{"formula": "Co4B3", "sg": "C2/c", "xc": "PBEsol", "mean distance between the cobalt site and the 5 closest atoms [Å]": 2.076}